DFT results

The band of the free O-H stretch of hydrogen-bonded OH2 bonded to Mg (one mode per cell) at the reacting site before the step Mg-O-H* + HfCl4 → Mg-O-HfCl3* + HCl (earlier: MgCp2 binds at O-H and loses Cp as CpH, then H2O replaces the grafted group's Cp with OH, releasing CpH) on α-cristobalite SiO2(101) surface with 4.9 single silanol groups per nm² (computational cell 1.6 nm² in area) was studied in rev-vdW-DF2 (remark: such values missed their lab check in r2SCAN+rVV10; other bonds also changed, which the equation doesn't show), where its harmonic wavenumber equals 3709 cm-1.